First-principles data

Within DFT-HSE06, a complex of interstitial fluorine and a zirconium-on-hafnium substitution in baddeleyite-type HfO2 (remark: Zr_Hf–F_i can rearrange into a lower defect; shallow levels aren't counted) is found to have a lowest stable charge of -1 e. Within DFT-HSE06, a complex of interstitial hydrogen and a titanium vacancy in anatase (O2Ti) (remark: shallow levels aren't counted) is found to have a lowest stable charge of -3 e. A complex of a hafnium-on-gallium substitution and a carbon-on-oxygen substitution in beta-Ga2O3 was studied in DFT-HSE06 (remark: shallow levels aren't counted), where its lowest stable charge equals -1 e. Mg on Si's site next to interstitial H in alpha-quartz SiO2 [P3221] was studied in DFT-HSE06 (remark: Mg_Si–H_i(-3) is lower with its parts further apart; the host may rearrange around Mg_Si–H_i(-3); Mg_Si–H_i(-3) may not be converged; shallow levels aren't counted), where its lowest stable charge equals -3 e. Within DFT-HSE06, a nitrogen-on-oxygen substitution in MgO [Fm-3m, cubic] (remark: shallow levels aren't counted) is found to have a lowest stable charge of -1 e. A complex of a strontium-on-zirconium substitution and a carbon-on-oxygen substitution in m-O2Zr was studied in DFT-HSE06 (remark: shallow levels aren't counted), where its lowest stable charge equals -4 e. A complex of interstitial fluorine and a phosphorus-on-silicon substitution in zincblende GeSi (alloy with ordered site occupancy) was studied in DFT-HSE06 (remark: shallow levels aren't counted), where its lowest stable charge equals 0 e. Within DFT-HSE06, a complex of interstitial oxygen and a gallium-on-aluminum substitution in α-Al2O3 [R-3c, rhombohedral] (remark: some electrons of Ga_Al–O_i(-4) may be the host's own; Ga_Al–O_i(-4) may not be converged; shallow levels aren't counted) is found to have a lowest stable charge of -4 e. A complex of a lanthanum-on-hafnium substitution and a fluorine-on-oxygen substitution in HfO4Si [I41/amd, tetragonal] was studied in DFT-HSE06 (remark: the host may rearrange around F_O–La_Hf(-2); shallow levels aren't counted), where its lowest stable charge equals -2 e. A complex of an oxygen vacancy and a tungsten-on-hafnium substitution in HfO4Zr [Pc, monoclinic] (alloy with ordered site occupancy) was studied in DFT-HSE06 (remark: some electrons of W_Hf–v_O(-4) may be the host's own; shallow levels aren't counted), where its lowest stable charge equals -4 e. Within DFT-HSE06, a complex of interstitial carbon and a magnesium-on-silicon substitution in 4H-CSi [P63mc, hexagonal] (remark: Mg_Si–C_i can rearrange into a lower defect; shallow levels aren't counted) is found to have a lowest stable charge of -2 e. A complex of a boron-on-gallium substitution and an arsenic-on-nitrogen substitution in hexagonal GaN was studied in DFT-HSE06 (remark: shallow levels aren't counted), where its lowest stable charge equals 0 e.